DFT results

Compound & Space group & Method & Shear modulus [GPa] & Elastic modulus (E) [GPa] \\
\hline
Al2 Cr1 O6 & R3m & r2SCAN & 60.5 & 155 \\
KAg3S2 & P-3m1 & r2SCAN+rVV10 & 9.7 & 24.8 \\
C5 Er1 Nb4 & R-3m & PBEsol & 194 & 473 \\
B12 Th1 & Fm-3m & r2SCAN & 219.2 & 501 \\
Lu4C3 & I-43d & r2SCAN & 43 & 114 \\
B2 Ba3 O12 Ti3 & P31m & r2SCAN & 48 & 128 \\
C1 N1 V2 & R-3m & r2SCAN & 198.5 & 485 \\
TiAl3-type NbGa3 & - & r2SCAN & 98 & 238 \\